DFT results

| Compound | Theory | Result |
|---|---|---|
| Ir(CH2CHCHCH2)* → Ir(CH2CHCCH2)* + H* on Ir(211) | rev-vdW-DF2 | C-H bond length in the transition state (breaking bond) 1.50 angstrom; magnitude of the TS imaginary frequency with the slab atoms held fixed 796 cm^-1; total net Bader charge of the adsorbed species in the TS geometry -0.19 e; zero-point vibrational energy correction to the forward reaction barrier -0.14 eV |
| elementary step CH2CCC* + O* → CHCCC* + OH* on Ru(0001) | rev-vdW-DF2 | C-H bond length in the transition state (breaking bond) 1.47 angstrom; r(H···O) of the newly forming bond in the transition structure 1.28 angstrom; magnitude of the TS imaginary frequency with the slab atoms held fixed 1605 cm^-1; total net Bader charge of the adsorbed species in the TS geometry -1.60 e; zero-point vibrational energy correction to the forward reaction barrier -0.18 eV |
| the reaction CCHC(C)O* + O* → CCC(C)O* + OH* on Mo(321) | rev-vdW-DF2 | C-H bond length in the transition state (breaking bond) 1.51 angstrom; r(H···O) of the newly forming bond in the transition structure 1.13 angstrom; magnitude of the TS imaginary frequency with the slab atoms held fixed 1144 cm^-1; total net Bader charge of the adsorbed species in the TS geometry -3.14 e; zero-point vibrational energy correction to the forward reaction barrier -0.13 eV |
| CH3CH2C(O)CHCHCHCH* → CH3CHC(O)CHCHCHCH* + H* on Rh(111) | rev-vdW-DF2 | C-H bond length in the transition state (breaking bond) 1.42 angstrom; magnitude of the TS imaginary frequency with the slab atoms held fixed 653 cm^-1; total net Bader charge of the adsorbed species in the TS geometry -0.60 e; zero-point vibrational energy correction to the forward reaction barrier -0.18 eV |
| the reaction CH2CHC(O)CHCHCHC* + O* → CH2CHC(O)CHCCHC* + OH* on Ni(111) | rev-vdW-DF2 | C-H bond length in the transition state (breaking bond) 1.48 angstrom; r(H···O) of the newly forming bond in the transition structure 1.24 angstrom; magnitude of the TS imaginary frequency with the slab atoms held fixed 1524 cm^-1; total net Bader charge of the adsorbed species in the TS geometry -1.91 e; zero-point vibrational energy correction to the forward reaction barrier -0.18 eV |
| CH3N(C)CHCH(O)N(CH)CH3* → CH3N(C)CH(O)CHN(C)CH3* + H* on Co(0001) | rev-vdW-DF2 | C-H bond length in the transition state (breaking bond) 1.50 angstrom; magnitude of the TS imaginary frequency with the slab atoms held fixed 654 cm^-1; total net Bader charge of the adsorbed species in the TS geometry -1.51 e; zero-point vibrational energy correction to the forward reaction barrier -0.11 eV |